DFT (r2SCAN) run on CrCoB8 (P21212) finished: calculated bandgap = 0.00 eV
hybrid DFT (HSE06) run on As₂CaGa₂ (#166) finished: calculated bandgap = 0.41 eV
DFT (r2SCAN) run on Rb2LiScBr6 (Fm-3m) finished: calculated bandgap = 3.39 eV
HSEsol run on AlC₄NSi₄ (#156) finished: calculated bandgap = 2.37 eV
r²SCAN+U run on F₆NiRe (#201) finished: calculated bandgap = 2.55 eV
hybrid DFT (HSE06) run on AuGaTe₄Zn₂ (#121) finished: calculated bandgap = 1.33 eV
hybrid DFT (HSE06) run on KMgN (#129) finished: calculated bandgap = 2.50 eV
r²SCAN+rVV10 run on O₆Pb₃W (#8) finished: calculated bandgap = 2.10 eV